{"compound": "orthorhombic GeSi2N4", "space_group": "Imma", "system": "(001)-plane biaxial strain: +1.6%, cell clamped out of plane", "method": "SevenNet-0 (machine-learned potential)", "remark": "without LO-TO splitting", "top zone-centre optical mode [cm^-1]": 833}
{"compound": "LiHNb2O6", "space_group": "R3", "system": "at 3 GPa", "method": "TPSS", "remark": "doubtful", "conduction-band effective mass [m₀]": 1.52}
{"compound": "B3P2Sb", "space_group": "Imm2", "method": "PBE", "cell parameter a [Å]": 3.371, "lattice parameter b [Å]": 10.13, "unit cell dimension c [Å]": 4.798, "ρ_calc [g cm⁻³]": 4.381, "average distance from each atom to its closest neighbor [Å]": 2.006}
{"compound": "Si2GeSn", "space_group": "P-4m2", "method": "PBE", "remark": "doubtful: the gap is so narrow that the bands may be crossed or inverted", "calculated lowest direct bandgap [eV]": 0.183}
{"compound": "hexagonal ordered Hf0.5Ti0.5B2", "space_group": "P6/mmm", "system": "+1.2% uniaxial deformation along [0001]", "method": "MACE-MPA-0 (machine-learned potential)", "strain energy Es [meV per atom]": 1.924, "uniaxial tensile stress (negative in compression) [GPa]": 5.472}
{"compound": "hexagonal ReWTe4", "space_group": "P-6m2", "method": "revTPSS", "average DOS within approximately ±0.2 eV of the Fermi level [states/eV per atom]": 0.574}
{"compound": "monoclinic ordered Ta0.5Nb0.5W", "space_group": "P2/m", "method": "PBE", "atomic volume [Å³/atom]": 17.0}
{"compound": "CsSnBrI2 perovskite", "space_group": "P4/mmm", "system": "-0.75% (001) biaxial strain", "method": "PET-OMAD-S (machine-learned potential)", "strain energy Es [meV per atom]": 0.724, "half-trace of the in-plane stress tensor (compression negative) [GPa]": -0.365}
{"compound": "Nb3Mo5N8", "space_group": "Cm", "system": "+0.8% uniaxial strain along [100]", "method": "PBE", "strain energy Es [meV per atom]": 0.716, "uniaxial tensile stress (negative in compression) [GPa]": 2.724}
{"compound": "rhombohedral LuTbTe2", "space_group": "R-3m", "method": "PET-OMat-S (machine-learned potential)", "lowest Γ-point phonon frequency excluding acoustic modes (imaginary reported as negative) [cm^-1]": 46.32}
{"compound": "rhombohedral Al2Se2Te", "space_group": "R3m", "method": "PBE+D3(BJ)", "atomic volume [Å³/atom]": 22.7}
{"compound": "hexagonal SbB2N3", "space_group": "P63/mcm", "method": "LDA", "remark": "doubtful: it includes the strain energy of another functional's geometry", "ΔHf [eV/atom]": -0.57}
{"compound": "tetragonal ordered Ba0.5Ca0.5HfO3", "space_group": "P4/mmm", "method": "MACE-MPA-0 (machine-learned potential)", "second-order elastic constant C44 [GPa]": 66.02, "Poisson's ratio (Hill)": 0.275, "longitudinal sound speed in the polycrystalline material [km/s]": 6.185, "speed of sound (shear waves, polycrystal) [km/s]": 3.444, "Debye characteristic temperature from elastic data [K]": 470.2}
{"compound": "TaNbN2", "space_group": "P-6m2", "method": "PET-OMat-S (machine-learned potential)", "Hill shear modulus [GPa]": 216.8, "aggregate Young's modulus Y (VRH) [GPa]": 533.7, "second-order elastic constant C11 [GPa]": 613.6, "second-order elastic constant C12 [GPa]": 190.8, "second-order elastic constant C13 [GPa]": 151.4, "second-order elastic constant C33 [GPa]": 769.5}
{"compound": "LaLuO3", "space_group": "P3m1", "system": "+1.6% biaxial strain in the (0001) plane", "method": "HSE06", "calculated lowest direct bandgap [eV]": 6.036, "expt.": "unstrained LaLuO3 (perovskite, Pnma): optical gap = 5.6 eV"}
{"compound": "tetragonal scandium tantalate", "space_group": "P-4m2", "system": "constrained to the YTaO4 lattice", "method": "PBE0", "calculated lowest direct bandgap [eV]": 4.966}